Calculated properties

Ti3Ni2Ga3 (P-62m); GGA-PBEsol; computed energy band gap: 0.00 eV
Al5BN5P (Cm, monoclinic), in the Ga5BN5P lattice; r2SCAN meta-GGA (remark: doubtful: the result may have an error that comes from the set-up or the analysis); mean distance between the Al site and its first-shell neighbors: 1.982 angstrom
CO2 (carbon dioxide) (P4_2/mnm, tetragonal), pressurized to 2 GPa; rVV10; lowest optical phonon frequency at Γ (imaginary shown as negative): 127.2 cm⁻¹
MnBi2O6 (P-31m); PET-OMat-S (machine-learned potential) (remark: not the ground state; without LO-TO splitting); highest-frequency Γ mode without LO–TO splitting: 518 cm⁻¹
Ga2N7Sc3Y2 (R3m, rhombohedral); GGA-PBEsol; effective mass of electrons: 0.33 mₑ
C6H4BBrO2 (C2/c), -0.75% biaxial strain in the (001) plane; r2SCAN+D3(BJ) (remark: doubtful); directional harmonic mean hole mass ⟨1/mh*⟩⁻¹: 2.796 mₑ
BaAg2GeSe4 (I-42m); PET-MAD-S 1.6 (machine-learned potential); ΔHf: -0.85 eV atom⁻¹
InMoN2 (Pmm2); GGA-PBEsol; near-Fermi-level density of states (DOS, window half-width ≈ 0.2 eV): 0.518 states/eV per atom; average electron speed at the Fermi level: 3.882 10⁵ m/s
V9W4 (R-3m, rhombohedral); GGA-PBEsol; a-axis lattice constant: 4.867 angstrom; c-axis lattice parameter: 26.36 angstrom; crystal density: 11.00 g/cm3; average nearest-neighbour interatomic distance: 2.497 angstrom
AgClH2O (Pmma, orthorhombic); r2SCAN meta-GGA; a-axis lattice constant: 6.174 angstrom; lattice parameter b: 4.073 angstrom; c-axis lattice parameter: 5.506 angstrom; crystal density: 3.870 g/cm3; average nearest-neighbour interatomic distance: 1.530 angstrom; minimum first-shell distance around Cl: 2.230 angstrom
Pt6TiY (P4/mmm, tetragonal), sheared by +1.12% between the [110] and [001] axes; GGA-PBEsol; near-Fermi-level density of states (DOS, window half-width ≈ 0.2 eV): 0.481 states/eV per atom; strain energy Es: 0.733 meV/atom; shearing stress: 1.337 GPa
CoFe4NiPd2 (I4/mmm, tetragonal); GGA-PBEsol; net magnetic moment μ: 1.73 Bohr magnetons per atom
BeCd2Se2Te (P3m1, trigonal); MACE-MPA-0 (machine-learned potential); compression modulus: 49 GPa
AgCN (silver cyanide) (R3m, rhombohedral), under biaxial strain of -0.5% in the (11-20) plane; HSE06+D3; cell volume per atom: 20.1 Å³ per atom
MgO2Sn (Imma, orthorhombic), in the CdSnO2 lattice; evGW0@r2SCAN; computed Eg (direct): 3.098 eV
IrNi3Si5Ti3 (R3m, rhombohedral), +2% biaxial (0001) strain at constant perpendicular cell length; r2SCAN meta-GGA; computed energy band gap: 0.00 eV